DFT results

According to RPA@r2SCAN, F6IrZn in R-3 has an energy of formation of -1.81 eV per atom.
According to TASK, CH3BrClF in Pnma has a hole mass (harmonic mean over directions) of 2.015 m_e.
At the r²SCAN level, Ge5Se7Sn2 in R-3m (+3% biaxial strain in the (0001) plane) shows a strain normal to the (0001) plane of -2.509 %.
At the r²SCAN level, MgZn5Se2Te4 in P3m1 (-2.4% biaxial strain in the (0001) plane) shows a mean electron mass of 0.15 electron masses.
According to r2SCAN-L, Al3Ga2PdZn3 in P-62m (remark: doubtful) has a density of states within about 0.2 eV of the Fermi level of 0.341 states/eV per atom.
At the SevenNet-0 (machine-learned potential) level, FeO6Pb2Ta in P4/mmm (-1.2% biaxial strain in the (110) plane) (remark: not the ground state) shows a volume of 13.0 Å³ per atom.
At the GFN1-xTB (tight binding) level, CdPd7 in Fm-3m (remark: without LO-TO splitting) shows a top optical phonon of 190 cm⁻¹.
According to PET-MAD-S 1.6 (machine-learned potential), CsIn2KPb2 in P4mm has an elastic constant C44 of 3.97 GPa, a Poisson's ratio (Hill average) of 0.304, a longitudinal speed of sound in a polycrystal of 2.125 km/s, a transverse speed of sound in a polycrystal of 1.128 km/s and an elastic Debye temperature of 111.6 K.